DFT results

According to r²SCAN, the (10-10) face of Dy1 In1 Ir1 [P-62m, #189] (top layer Dy, then Ir) has a tensile surface stress averaged over directions of 0.5 N/m. At the r²SCAN level, the (01-12) face of Al3 Hf2 Pt1 [R-3m, #166] (top layer half a layer of Al, then Hf) shows a surface energy of 2.1 J/m2. At the r²SCAN level, the (010) face of triclinic Chevrel phase EuMo$_{6}$S$_{8}$ (top layer S, then MoS) shows a work function of 5.5 eV. At the r²SCAN level, the (0001) face of Ba1 O11 P2 Ta2 [R-3m, #166] (top layer half a layer of Ba, then O) shows an outer atoms move out from slab middle (Ba) of -0.36 Å.